Zr2Mo2C3 (space group R-3m)
functional: r2SCAN meta-GGA
formation energy: -0.58 eV per atom

wurtzite AlN (space group P63mc), Mn on Al's site
functional: r2SCAN, against HSE06's band edges
defect's donor level, below the conduction-band bottom: 3.77 eV
defect's acceptor level, above the valence-band top: 2.71 eV
defect's deepest level, from the nearer band edge: 2.71 eV
peak of the defect's emission: 2.11 eV
defect's classical barrier to capture: 1.42 eV